Computed values

- SnCdRbKCl6 (R3, No. 146): DFT-PBEsol calculated min. direct gap 2.649 eV